Simulation summary

* Ir4NbSn7 in Amm2, middle pair: AM05 density of states within about 0.4 eV of the Fermi level 0.398 states/eV per atom
* Co₂InAg₃Cu₄ in Amm2, orthorhombic: hybrid DFT (HSE06) density of states within about 0.4 eV of the Fermi level 0.272 states/eV per atom, spin polarisation near the Fermi level -10.29 %, largest spin moment on one atom 1.919 μB
* Be₆NiZn(112̄0) in R3̄m, rhombohedral, 5.5 Å film: hybrid DFT (HSE06) work function 5.04 eV
* ordered Mg₀.₂Cd₀.₈O(100) in I4̄, tetragonal, 15.7 Å film: DFT-PBEsol electron affinity 5.62 eV